Task: estimate the SevenNet-0 (machine-learned potential) result for NbWS4 (space group P2/m) (remark: doubtful: it includes the strain energy of another functional's geometry).
Answer: energy of mixing from NbS2 and WS2 in the R-3m structure 6.090 meV/atom